Calculated properties

compound, space group, theory, remark, result
Hf4CdGaN2, P-6m2, r2SCAN, -, volume 16.0 Å³ per atom
Pt7Ir, Fm-3m, HSE06, -, calculated energy band gap 0.00 eV
Re3HfS4Te4, R3m, r2SCAN, doubtful, c-axis length 19.39 Å
URh2Pb2, I4/mmm, rVV10, -, formation energy per atom 0.17 eV per atom